Calculated properties

Calculations on the dissociation of MgCl(NH$_2$) into Mg(NH$_2$) and Cl in the gas phase with CCSD(T)//ωB97X-D3(BJ) (remark: not checked against measurements) yield a bond dissociation energy at 0 K of 4.86 eV. With PBE0-D3(BJ)//ωB97X-D3(BJ), we obtain for the dissociation of Al(SiH$_3$)Cl$_2$ into Al(SiH$_3$)Cl and Cl in the gas phase (remark: not checked against measurements) a bond dissociation energy at 0 K of 4.86 eV. With PBE0-D3(BJ)//ωB97X-D3(BJ), we obtain for the gas-phase dissociation GaMe2(OiPr) → GaMe(OiPr) + CH3 (remark: not checked against measurements) a bond dissociation energy at 0 K of 3.08 eV. Calculations on the gas-phase dissociation In(OiPr) → In + OiPr with CCSD(T)//ωB97X-D3(BJ) (remark: not checked against measurements) yield a bond dissociation energy at 0 K of 3.57 eV. Calculations on the gas-phase dissociation ZnPh → Zn + Ph with CCSD(T)//ωB97X-D3(BJ) (remark: not checked against measurements) yield a bond dissociation energy at 0 K of 1.20 eV. With PBE0-D3(BJ)//ωB97X-D3(BJ), we obtain for the gas-phase dissociation PH2(iPr) → PH(iPr) + H (remark: not checked against measurements) a bond dissociation energy at 0 K of 3.30 eV. With PBE0-D3(BJ)//ωB97X-D3(BJ), we obtain for the TaF$_4$ + NCO dissociation channel of the isolated TaF$_4$(NCO) molecule (remark: not checked against measurements) a bond dissociation energy at 0 K of 4.59 eV. Calculations on the gas-phase dissociation MoCl4(NMe2) → MoCl3(NMe2) + Cl with ωB97M-V//ωB97X-D3(BJ) (remark: not checked against measurements) yield a bond dissociation energy at 0 K of 2.17 eV. With r2SCAN-D4//ωB97X-D3(BJ), we obtain for the gas-phase dissociation TiMeF2 → TiMeF + F (remark: not checked against measurements) a bond dissociation energy at 0 K of 6.53 eV. Calculations on the BH$_2$ + NH$_2$ dissociation channel of the isolated BH$_2$(NH$_2$) molecule with CCSD(T)//ωB97X-D3(BJ) (remark: not checked against measurements) yield a bond dissociation energy at 0 K of 6.01 eV. With PBE0-D3(BJ)//ωB97X-D3(BJ), we obtain for the gas-phase dissociation In(CH2Ph)Cl2 → InCl2 + CH2Ph (remark: not checked against measurements) a bond dissociation energy at 0 K of 2.04 eV. Calculations on the gas-phase dissociation MoHF → MoH + F with CCSD(T)//ωB97X-D3(BJ) (remark: not checked against measurements) yield a bond dissociation energy at 0 K of 5.01 eV. With B2GP-PLYP-D3(BJ)//ωB97X-D3(BJ), we obtain for the gas-phase dissociation FeCpCl(CO) → FeCl(CO) + Cp (remark: not checked against measurements; a ground state's spin is unsure; spin-contaminated) a bond dissociation energy at 0 K of 2.78 eV. Calculations on the dissociation of YHCl$_2$ into YCl$_2$ and H in the gas phase with PBE0-D3(BJ)//ωB97X-D3(BJ) (remark: not checked against measurements) yield a bond dissociation energy at 0 K of 2.86 eV. With CCSD(T)//ωB97X-D3(BJ), we obtain for the dissociation of GeS$_2$ into GeS and S in the gas phase (remark: not checked against measurements) a bond dissociation energy at 0 K of 2.62 eV. With ωB97M-V//ωB97X-D3(BJ), we obtain for the gas-phase dissociation Co(MeCp)H → Co(MeCp) + H (remark: not checked against measurements) a bond dissociation energy at 0 K of 3.03 eV.